DFT results

Q: What does GGA-PBEsol give for HfN2Nb [#187] (under 10 GPa)?
A: The relative change in volume ΔV/V0 is -2.983 %.